DFT results

| Formula | Space group | System | Functional | Remark | Result |
|---|---|---|---|---|---|
| hydroxylated monoclinic HfO2(-111), with 2.3 terminal OH and 2.3 bridging OH per nm² | - | W atom (bonded to 6 Cl, and to O of the surface) of intact adsorbed WCl6, coverage 0.76 per nm² | r2SCAN on r2SCAN+rVV10 geometries | at best metastable, as a reacted form is lower; a bond of the surface opens; less sure, as electrons probably drifted into a level that the hole pulls down | Bader charge on core-ionised W, counting the hole's positive charge 2.14 e; Bader electrons gained by the adsorbate upon core-hole creation (overestimates the charge transfer) 0.45 |
| Si-terminated bare CoSi₂(111) surface (outermost trilayer Si-Co-Si) | - | W atom (in Cl5W; bonded to 5 Cl, and to Co and Si of the surface) of reacted WCl6 (split into Cl5W (on Co and Si) and Cl (on Si)), coverage 0.91 per nm² | r2SCAN on r2SCAN+rVV10 geometries | other products may be lower | Bader effective charge of tungsten in the ground state 1.81 e; Bader charge on core-ionised W, counting the hole's positive charge 1.32 e; Bader electrons gained by the adsorbate upon core-hole creation (overestimates the charge transfer) 1.29 |
| cubic nickel disilicide | Fm-3m, no. 225 | vacancy-assisted tungsten migration, on Ni's site, paired with a vacancy of Ni | r2SCAN | - | net Bader charge of the W atom in the transition state 0.11 e; magnetic moment of W at the transition state 0 μB; transition-state relaxation volume 10.1 Å^3; minimum W-Si distance at the transition state 2.31 Å; minimum W-Ni distance at the transition state 2.73 Å |
| HfZrO4 | Pc | Si on Hf's site next to W on Hf's site, polar orthorhombic phase, Hf and Zr in alternate (001) planes, charge +2, atom: W with 7 O at 1.85 to 2.25 Å, part of the defect | r2SCAN | - | ground-state partial charge on tungsten from Bader analysis 3.07 e |